DFT results

Calculations on InSiAsO₆ in P312 (temperature: 500) with Boltzmann equation in r2SCAN yield a mean lattice thermal conductivity at 500 K by the Boltzmann equation in r2SCAN of 11.40 W/(m K), a lattice thermal conductivity in its worst direction at 500 K by the Boltzmann equation in r2SCAN of 9.56 W/(m K), a ratio of the best direction's lattice thermal conductivity to the worst's at 500 K by the Boltzmann equation in r2SCAN of 1.29, a mean width of the phonons, as a share of their frequency, at 500 K by the Boltzmann equation in r2SCAN of 1.39 % and a share of the lattice thermal conductivity that is tunnelling between modes at 500 K by the Boltzmann equation in r2SCAN of 3.33 %.
With Boltzmann equation in r2SCAN+rVV10, we obtain for MgAl₂SiN₄ in Pmn2₁ (temperature: 500) a mean lattice thermal conductivity at 500 K by the Boltzmann equation in r2SCAN of 52.87 W/(m K), a lattice thermal conductivity in its worst direction at 500 K by the Boltzmann equation in r2SCAN of 50.78 W/(m K), a ratio of the best direction's lattice thermal conductivity to the worst's at 500 K by the Boltzmann equation in r2SCAN of 1.08, a mean width of the phonons, as a share of their frequency, at 500 K by the Boltzmann equation in r2SCAN of 0.55 % and a share of the lattice thermal conductivity that is tunnelling between modes at 500 K by the Boltzmann equation in r2SCAN of 0.99 %.
With Boltzmann equation in r2SCAN, we obtain for Pb₄Sn₂TaAsO₁₃ in P2₁ (temperature: 500) a mean lattice thermal conductivity at 500 K by the Boltzmann equation in r2SCAN of 1.09 W/(m K), a lattice thermal conductivity in its worst direction at 500 K by the Boltzmann equation in r2SCAN of 1.06 W/(m K), a ratio of the best direction's lattice thermal conductivity to the worst's at 500 K by the Boltzmann equation in r2SCAN of 1.05, a mean width of the phonons, as a share of their frequency, at 500 K by the Boltzmann equation in r2SCAN of 6.87 % and a share of the lattice thermal conductivity that is tunnelling between modes at 500 K by the Boltzmann equation in r2SCAN of 68.92 %.